Calculated properties

tetragonal FePd<sub>4</sub>Cu<sub>4</sub> (I4/mmm) by DFT (r2SCAN) => elastic stiffness constant C<sub>11</sub> 286 GPa, elastic stiffness constant C<sub>12</sub> 95.9 GPa, elastic stiffness constant C<sub>13</sub> 143 GPa, elastic stiffness constant C<sub>33</sub> 226 GPa, elastic stiffness constant C<sub>44</sub> 82.0 GPa, elastic stiffness constant C<sub>66</sub> 27.5 GPa
monoclinic LiMn(AsO<sub>4</sub>)(CO<sub>3</sub>) (P2<sub>1</sub>) by r²SCAN+U => ΔE<sub>hull</sub> 50 meV/atom, density ρ 3.10 g/cm^3